DFT results

According to r²SCAN with spin-orbit coupling, tetragonal CdIn<sub>2</sub>Se<sub>4</sub> [I-42m, no. 121] has a split-off energy Δ<sub>0</sub> at the VBM in r²SCAN of 0.356 eV, a valence-band-edge spin splitting calculated with r²SCAN of 0.000 meV, a Rashba parameter at the VBM (r2SCAN) of 0.04 eV Å, a conduction-band-edge spin splitting calculated with r²SCAN of 0.000 meV and a Rashba coupling strength α<sub>R</sub> at the bottom of the conduction band in r2SCAN of 0.06 eV Å.